First-principles data

1. O-deficient site (V_O) with added N close to the a-SiO2/a-InGaZnO4 interface, 1.3 Å from interface 1 on the amorphous InGaZnO4 side: HISS (remark: one site in one model; a metastable level in HSE06; the passivant doesn't stay bonded at the defect; includes a wider rearrangement of the stack; the same calculation in HSE06 missed its lab check) thermodynamic charge-state transition energy (+3/+2) measured from the valence band top of amorphous InGaZnO4 2.52 eV